crystal; space group; theory; result
ordered Hf₀.₅Zr₁.₅Ir; #26; r2SCAN; quadrupole asymmetry parameter for hafnium 0.41
B1 Ir1 Zn1; #11; r2SCAN; quadrupole asymmetry parameter for boron 0.00